Calculated properties

free-standing wz-AlN(0001) (bulk space group P6_3mc, thickness of 6 cation layers), 2×2 cell, with 1 × (N³⁻ added on the positive face and N³⁻ taken off on the negative face) per 33 Å² cell by LDA on r2SCAN+rVV10 geometries (remark: not checked against measurements; unsure, as the film's gap is nearly or fully closed in r2SCAN+rVV10) → surface energy (mean of both faces) 3.36 J/m2, energy relative to the bulk wurtzite (P63mc) phase 582.5 meV per cation, energy change from the bare film (per pair of charges put on the faces, negative if favorable) -1.456 eV, vacuum level at the polarization's positive face minus that at its negative face -0.11 eV
a free-standing (101) film of 8 cation layers cut from non-polar orthorhombic (Pbcn) ZrO2, indexed on a 5.0 × 5.6 × 5.2 Å cell, with 2 H2O taken up on each face per 41 Å² cell by r2SCAN+rVV10 (remark: this method missed its lab check; the Pbcn crystal isn't quite a minimum; it may have no barrier to the lower form; only metastable) → surface energy (mean of both faces, relative to the crystal and free H2O at 0 K) 0.28 J/m2
cubic titanium(III) nitride [Fm-3m, No. 225], (100) face, unreconstructed surface by RPBE on rescaled PBEsol geometries (remark: not checked against measurements) → surface energy 1.04 J/m2
substrate-free Hf0.5Zr0.5O2 film 6 cation layers thick, cut parallel to the (101) plane of the tetragonal P42/nmc crystal, indices in the a, b, c = 3.6, 3.6, 5.2 Å setting, Hf/Zr alternating plane by plane, adsorbate-free by LDA on r2SCAN+rVV10 geometries (remark: not checked against measurements) → surface energy (mean of both faces) 1.44 J/m2, energy relative to the bulk monoclinic (P21/c) phase 423.0 meV per cation, energy of the crystal that it was cut from relative to the bulk monoclinic (P21/c) phase 84.7 meV per cation, magnitude of the difference between its faces' vacuum levels 0.01 eV
a free-standing (100) film of 6 cation layers cut from rutile (P42/mnm) TiO2, 2×2 cell, with 3 H2O taken up on each face per 54 Å² cell by PBEsol on r2SCAN+rVV10 geometries (remark: the same calculation in r2SCAN+rVV10 missed its lab check) → surface energy (mean of both faces, relative to the crystal and free H2O at 0 K) -0.14 J/m2, energy change from the bare film (per H2O taken up, negative if favorable) -1.067 eV
isolated slab with 4 metal-atom layers built from bulk ferroelectric Pca21 HfO2 in the (111) orientation, P ∥ c, 1×2 cell, 1 O²⁻ moved (P− face → P+ face) per 90 Å² by LDA on r2SCAN+rVV10 geometries (remark: not checked against measurements) → surface energy (mean of both faces) 1.58 J/m2, energy relative to the bulk monoclinic (P21/c) phase 604.0 meV per cation, energy of the crystal that it was cut from relative to the bulk monoclinic (P21/c) phase 48.6 meV per cation, energy change from the bare film (per pair of charges put on the faces, negative if favorable) -0.534 eV, vacuum level at the polarization's positive face minus that at its negative face 0.32 eV
Al3Ti [I4/mmm], (112) surface, axes: 3.8 × 3.8 × 8.6 Å by RPBE//rev-vdW-DF2 (remark: not checked against measurements) → surface energy 1.38 J/m2
a free-standing (01-12) film of 8 cation layers cut from α (corundum, R-3c) Al2O3, indexed on a 4.8 × 4.8 × 13.0 Å cell, in-plane lattice relaxed, with areas as cut, bare by r2SCAN on r2SCAN+rVV10 geometries (remark: not checked against measurements) → surface energy (mean of both faces) 1.95 J/m2, energy relative to the bulk α (corundum, R-3c) phase 370.2 meV per cation, magnitude of the difference between its faces' vacuum levels 0.00 eV
hexagonal pentatitanium trisilicide [P63/mcm, No. 193], (10-10) face, outer planes as cut: Si2/Ti2/Ti2/Ti2Si2 at depths of 0.0/0.4/0.9/2.5 Å by r2SCAN+rVV10//rev-vdW-DF2 (remark: not checked against measurements) → surface energy 2.51 J/m2
scandium trialuminide, (332) face, L12 structure, unreconstructed, vicinal to (111), second lowest-energy edge termination in PBEsol at midway chemical potentials, whose least coordinated atom is Sc with 7 neighbours, with 0.33 more Sc atoms per period than the crystal and its terraces would have by LDA on rescaled PBEsol geometries (remark: not checked against measurements) → surface energy (chemical potentials midway between the pure elements' limits) 1.61 J/m2
free-standing wz-GaN(10-10) (bulk space group P6_3mc, thickness of 6 cation layers), clean slab by PBEsol on r2SCAN+rVV10 geometries (remark: not checked against measurements) → surface energy (mean of both faces) 1.77 J/m2, energy relative to the bulk wurtzite (P63mc) phase 304.4 meV per cation, magnitude of the difference between its faces' vacuum levels 0.00 eV
tetragonal niobium trialuminide [I4/mmm, No. 139], (211) face, outer planes as cut: Al/Nb/Al/Al at depths of 0.0/0.4/0.8/1.3 Å, axes: 3.8 × 3.8 × 8.6 Å by rev-vdW-DF2 (remark: not checked against measurements) → surface energy (at mid-range chemical potentials) 2.29 J/m2, surface energy (Al-poor limit) 2.24 J/m2, surface energy (Al-rich limit) 2.35 J/m2